Simulation summary

| formula | case | functional | remark | ΔE_seg for the lowest-energy segregation site, bulk Ru interstitial reference (negative = attractive) [eV] |
|---|---|---|---|---|
| H at the coincidence interface of Ru(0001) with N-terminated TiN(111) | one solute atom per 1.01 nm², matched at 16:13 surface cells, rotated by 13.9°, TiN strained by 0.3% and 0.3% | GGA-PBEsol | not checked against measurements; an idealized interface, with no sites tried inside the TiN | 0.01 |